PBEsol on rescaled r²SCAN geometries (VASP) predicts that Al_C at the (111) intrinsic stacking fault in C (Fd-3m) (defect charge 0, associated carrier present (high-doping regime), vs. its site in the bulk) (remark: not checked against measurements) has an E_seg (hexagonal stacking, 0.3 Å from the fault midplane) of -0.657 eV and an E_seg (hexagonal stacking, 1.8 Å from the fault midplane) of -0.235 eV.
RPBE on rescaled r²SCAN geometries (VASP) predicts that interstitial C at the coherent twin boundary on (111) in Ag (Fm-3m) (relative to its lowest site in the bulk) (remark: not checked against measurements) has an E_site at d = 1.2 Å from the fault center (next to 6 Ag) of -0.070 eV.
DFT (PBEsol) gives the solute element Co at the (111)-oriented free surface of Rh (Fm-3m) (close-packed B step (triangular riser) of the non-reconstructed (332) vicinal face, 12.3 Å terrace width, Co line density 1 per 8.0 Å of step, reference state: Co dopant in a topmost-layer Rh site midway across the terrace) (remark: not checked against measurements) an E_site (solute replacing Rh at the step edge) of -0.14 eV, a substitutional site energy at a surface-layer Rh position at the step bottom of 0.06 eV, a relative energy of the step-bound adatom configuration (additional Rh atom taken at the bulk energy per atom) of 0.33 eV and a relative energy of the adatom-on-terrace configuration (additional Rh atom taken at the bulk energy per atom) of 1.10 eV.
r²SCAN (VASP) gives chlorine on a selenium site at an I2-type (0001) stacking fault in cadmium selenide (CdSe) (P63mc) (charge q = +1, vs. the same site in the bulk on the polar fault's lower-energy side) (remark: not checked against measurements; uncertain by about 0.01 eV from the potential step across the fault) a site energy at 0.4 Å from the fault center toward the anion face (cubic stacking) of 0.031 eV, a site energy at 3.1 Å from the fault center toward the cation face (cubic stacking) of 0.055 eV, a segregation energy E_seg (negative if favourable) in locally hexagonal stacking, 4.0 Å from the fault centre on the anion-face side of 0.003 eV and a segregation energy E_seg (negative if favourable) in locally hexagonal stacking, 11.1 Å from the fault centre on the anion-face side of 0.000 eV.